Calculated properties

CH4 adsorbed on Mo(110) by detailed balance with unit sticking on rev-vdW-DF2 (remark: this method missed its lab check on binding energies) → log10 of the desorption rate constant in s⁻¹ (200 °C) 11.2, log10 of the desorption rate constant in s⁻¹ (300 °C) 11.2, log10 of the desorption rate constant in s⁻¹ (400 °C) 11.2
CH2CCH2 adsorbed on Ru(0001) by detailed balance with unit sticking on r²SCAN+rVV10//rev-vdW-DF2 (remark: the same calculation in rev-vdW-DF2 missed its lab check on binding energies) → log10 of the desorption rate constant in s⁻¹ (200 °C) -12.9, log10 of the desorption rate constant in s⁻¹ (300 °C) -7.6, log10 of the desorption rate constant in s⁻¹ (400 °C) -4.0